First-principles data

Ga2MgSc2 [P4/mbm], r²SCAN geometry
functional: r2SCAN + SOC
mean Fermi velocity vF: 3.97 ×10⁵ m/s

Y3AlC [Pm-3m], r2SCAN structure
functional: r2SCAN meta-GGA
remark: its Fermi surface is small, so slight doping could change this greatly
mean Fermi velocity vF: 2.65 ×10⁵ m/s